Computed values

compound	space group	system	method	remark	surface energy σ [J/m2]	expt.
MgMnGe	P4/nmm	(100) surface, 5.8 Å film	DFT (PBE)	-	1.3	-
rock-salt CdS	Fm-3m	(110) surface, 9.5 Å film	DFT (r2SCAN)	doubtful: it includes the strain energy of another functional's geometry	0.8	-
CdZnS2	R3m	(11-20) surface, 3.9 Å film	DFT (PBE)	doubtful: it includes the strain energy of another functional's geometry	0.4	-
Al3P2As	Imm2	(100) surface, 11.8 Å film	WC	doubtful: it includes the strain energy of another functional's geometry	0.9	-
WNi	P4/mmm, #123	(110) surface plane, 5.6 Å film	DFT (r2SCAN)	-	3.1	-
Li2ZnSi3	P3m1, #156	(11-20) surface plane, 8.1 Å film	rSCAN	doubtful: it includes the strain energy of another functional's geometry	0.8	-
In3PSb2	Imm2, #44	(010) surface plane, 6.7 Å film	revTPSS	doubtful: it includes the strain energy of another functional's geometry	0.4	-
mohite (dicopper tin trisulfide)	-	(010) surface plane, 17.5 Å film	RPBE	doubtful: it includes the strain energy of another functional's geometry	0.2	-
ordered Mg0.5Zn0.5O	R3m, #160	(11-20) surface plane, 4.9 Å film	SevenNet-l3i5 (machine-learned potential)	-	1.1	-
KNi2Se2	I4/mmm, #139	(100) surface plane, 5.8 Å film	DFT (PBEsol)	-	0.5	-
PNbS4	I-4, #82	(100) surface plane, 11.3 Å film	DFT (PBE)	doubtful: it includes the strain energy of another functional's geometry	-0.2	-
tetragonal zirconium oxide	-	(100) surface plane, 10.7 Å film	SCAN	doubtful: it includes the strain energy of another functional's geometry	1.4	ZrO2 (tetragonal, P42/nmc): mean surface energy = 0.9 J/m² (nanostructure, surface enthalpy, nanocrystalline samples, area from XRD crystallite size, oxide melt solution calorimetry)
FeCo	P-6m2	(11-20) surface, 8.5 Å film	SevenNet-l3i5 (machine-learned potential)	-	3.1	-
In4AlP2As3	C2	(100) surface, 14.0 Å film	SCAN	doubtful: it includes the strain energy of another functional's geometry	0.9	-
Al3AsSb2	Imm2, #44	(010) surface plane, 6.3 Å film	PET-OMat-S (machine-learned potential)	-	0.6	-
Mg2CdO3	Immm	(010) surface, 9.0 Å film	MACE-MPA-0 (machine-learned potential)	-	0.5	-